Simulation summary

## Ba2Pd (Pnma), r²SCAN geometry, b < a < c setting
LAK + Boltzmann transport with a constant mean free path results
remark: the same calculation in r2SCAN missed its lab check; so anisotropic that a polycrystal's value can lie far from the mean
apparent carrier density from the size of the mean Hall coefficient at 295 K: 0.990 ×10²² cm⁻³
Hall mobility at 295 K per nm of mean free path: 1.94 cm²/(V s)

## Nb5B6 (Cmmm), DFT-r2SCAN optimised structure, a_0 < c_0 < b_0
PBEsol + Boltzmann transport with a constant mean free path results
remark: the same calculation in r2SCAN missed its lab check
apparent carrier density from the size of the mean Hall coefficient at 295 K: 2.22 ×10²² cm⁻³
Hall mobility at 295 K per nm of mean free path: 2.26 cm²/(V s)

## Ca6Cu2Sn7 (C2/m), r2SCAN-relaxed structure, b < c < a
r²SCAN + Boltzmann transport with a constant mean free path results
remark: this method missed its lab check; so anisotropic that a polycrystal's value can lie far from the mean
apparent carrier density from the size of the mean Hall coefficient at 295 K: 0.528 ×10²² cm⁻³
Hall mobility at 295 K per nm of mean free path: 3.99 cm²/(V s)

## A15 Nb3Rh, structure optimized with r2SCAN
LAK + Boltzmann transport with a constant mean free path results
remark: the same calculation in r2SCAN missed its lab check
apparent carrier density from the size of the mean Hall coefficient at 295 K: 6.04 ×10²² cm⁻³
Hall mobility at 295 K per nm of mean free path: 0.680 cm²/(V s)

## RbCu4S3 (P4/mmm), r2SCAN structure
HSE06 + Boltzmann transport with a constant mean free path results
remark: the same calculation in r2SCAN missed its lab check; so anisotropic that a polycrystal's value can lie far from the mean
apparent carrier density from the size of the mean Hall coefficient at 295 K: 0.654 ×10²² cm⁻³
Hall mobility at 295 K per nm of mean free path: 3.16 cm²/(V s)

## Zr3Hg (Pm-3n), r2SCAN structure
PBEsol + Boltzmann transport with a constant mean free path results
remark: the same calculation in r2SCAN missed its lab check
apparent carrier density from the size of the mean Hall coefficient at 295 K: 1.16 ×10²² cm⁻³
Hall mobility at 295 K per nm of mean free path: 3.39 cm²/(V s)

## Ca4Rh3H12 (Im-3m), structure optimized with r2SCAN
HSE06 + Boltzmann transport with a constant mean free path results
remark: the same calculation in r2SCAN missed its lab check; the mean Hall coefficient's sign depends on the scattering that is assumed
apparent carrier density from the size of the mean Hall coefficient at 295 K: 12.6 ×10²² cm⁻³
Hall mobility at 295 K per nm of mean free path: 0.236 cm²/(V s)

## barium metal (Fm-3m), structure optimized with r2SCAN
r²SCAN + spin-orbit coupling + Boltzmann transport with a constant mean free path results
remark: the same calculation in r2SCAN missed its lab check; the lattice has imaginary phonons at 295 K in one or more functionals
apparent carrier density from the size of the mean Hall coefficient at 295 K: 0.221 ×10²² cm⁻³
Hall mobility at 295 K per nm of mean free path: 7.01 cm²/(V s)

## HfCuGe2 (P4/nmm), r2SCAN structure
PBEsol + Boltzmann transport with a constant mean free path results
remark: the same calculation in r2SCAN missed its lab check
apparent carrier density from the size of the mean Hall coefficient at 295 K: 1.32 ×10²² cm⁻³
Hall mobility at 295 K per nm of mean free path: 3.39 cm²/(V s)

## Zr2Ga3 (Fdd2), r2SCAN-relaxed structure, c < a < b
r²SCAN + spin-orbit coupling + Boltzmann transport with a constant mean free path results
remark: the same calculation in r2SCAN missed its lab check
apparent carrier density from the size of the mean Hall coefficient at 295 K: 1.35 ×10²² cm⁻³
Hall mobility at 295 K per nm of mean free path: 2.37 cm²/(V s)

## Rb3Cu8Se6 (C2/m), r2SCAN-relaxed structure, b < c < a
r²SCAN + Boltzmann transport with a constant mean free path results
remark: this method missed its lab check; so anisotropic that a polycrystal's value can lie far from the mean
apparent carrier density from the size of the mean Hall coefficient at 295 K: 1.02 ×10²² cm⁻³
Hall mobility at 295 K per nm of mean free path: 1.12 cm²/(V s)

## ScAu4 (I4/m), structure optimized with r2SCAN
PBEsol + Boltzmann transport with a constant mean free path results
remark: the same calculation in r2SCAN missed its lab check
apparent carrier density from the size of the mean Hall coefficient at 295 K: 2.15 ×10²² cm⁻³
Hall mobility at 295 K per nm of mean free path: 1.72 cm²/(V s)

## NiPdAs (P-62m), structure optimized with r2SCAN
r²SCAN + Boltzmann transport with a constant mean free path results
remark: this method missed its lab check; the bands' parts of the mean Hall coefficient nearly cancel, so unequal scattering could change even its sign
apparent carrier density from the size of the mean Hall coefficient at 295 K: 14.8 ×10²² cm⁻³
Hall mobility at 295 K per nm of mean free path: 0.332 cm²/(V s)

## YCu4Al8 (I4/mmm), structure optimized with r2SCAN
HSE06 + Boltzmann transport with a constant mean free path results
remark: the same calculation in r2SCAN missed its lab check
apparent carrier density from the size of the mean Hall coefficient at 295 K: 6.66 ×10²² cm⁻³
Hall mobility at 295 K per nm of mean free path: 0.525 cm²/(V s)

## filled skutterudite LaOs4P12, structure optimized with r2SCAN
HSE06 + Boltzmann transport with a constant mean free path results
remark: the same calculation in r2SCAN missed its lab check
apparent carrier density from the size of the mean Hall coefficient at 295 K: 0.720 ×10²² cm⁻³
Hall mobility at 295 K per nm of mean free path: 1.93 cm²/(V s)

## NbOsTe4 (Pmn2_1), r2SCAN-optimized geometry with lattice parameters a < b < c
r²SCAN + Boltzmann transport with a constant mean free path results
remark: this method missed its lab check; without dispersion, so weakly bound layers or chains may lie too far apart; so anisotropic that a polycrystal's value can lie far from the mean
apparent carrier density from the size of the mean Hall coefficient at 295 K: 0.317 ×10²² cm⁻³
Hall mobility at 295 K per nm of mean free path: 3.36 cm²/(V s)

## Hf3Te2 (I4/mmm), structure optimized with r2SCAN
LAK + Boltzmann transport with a constant mean free path results
remark: the same calculation in r2SCAN missed its lab check; without dispersion, so weakly bound layers or chains may lie too far apart; so anisotropic that a polycrystal's value can lie far from the mean
apparent carrier density from the size of the mean Hall coefficient at 295 K: 1.91 ×10²² cm⁻³
Hall mobility at 295 K per nm of mean free path: 1.16 cm²/(V s)

## La3Ni2B2N3 (I4/mmm), structure optimized with r2SCAN
HSE06 + Boltzmann transport with a constant mean free path results
remark: the same calculation in r2SCAN missed its lab check; so anisotropic that a polycrystal's value can lie far from the mean
apparent carrier density from the size of the mean Hall coefficient at 295 K: 1.94 ×10²² cm⁻³
Hall mobility at 295 K per nm of mean free path: 2.12 cm²/(V s)

## Y4PdGa12 (Im-3m), structure optimized with r2SCAN
HSE06 + Boltzmann transport with a constant mean free path results
remark: the same calculation in r2SCAN missed its lab check
apparent carrier density from the size of the mean Hall coefficient at 295 K: 0.853 ×10²² cm⁻³
Hall mobility at 295 K per nm of mean free path: 2.73 cm²/(V s)

## L12 ScGa3 (Pm-3m), structure optimized with r2SCAN
r²SCAN + spin-orbit coupling + Boltzmann transport with a constant mean free path results
remark: the same calculation in r2SCAN missed its lab check
apparent carrier density from the size of the mean Hall coefficient at 295 K: 3.70 ×10²² cm⁻³
Hall mobility at 295 K per nm of mean free path: 1.82 cm²/(V s)

## SrAg2Ge2 (I4/mmm), structure optimized with r2SCAN
LAK + Boltzmann transport with a constant mean free path results
remark: the same calculation in r2SCAN missed its lab check
apparent carrier density from the size of the mean Hall coefficient at 295 K: 14.9 ×10²² cm⁻³
Hall mobility at 295 K per nm of mean free path: 0.257 cm²/(V s)

## KNb4O6 (P4/mmm), r2SCAN structure
HSE06 + Boltzmann transport with a constant mean free path results
remark: the same calculation in r2SCAN missed its lab check
apparent carrier density from the size of the mean Hall coefficient at 295 K: 2.37 ×10²² cm⁻³
Hall mobility at 295 K per nm of mean free path: 1.14 cm²/(V s)

## La3Pt3Bi4 (I-43d), structure optimized with r2SCAN
r²SCAN + Boltzmann transport with a constant mean free path results
remark: this method missed its lab check; without dispersion, so weakly bound layers or chains may lie too far apart
apparent carrier density from the size of the mean Hall coefficient at 295 K: 0.989 ×10²² cm⁻³
Hall mobility at 295 K per nm of mean free path: 1.62 cm²/(V s)

## Hf6PtAl2 (P-62m), r2SCAN structure
r²SCAN + Boltzmann transport with a constant mean free path results
remark: this method missed its lab check; so anisotropic that a polycrystal's value can lie far from the mean
apparent carrier density from the size of the mean Hall coefficient at 295 K: 1.44 ×10²² cm⁻³
Hall mobility at 295 K per nm of mean free path: 2.98 cm²/(V s)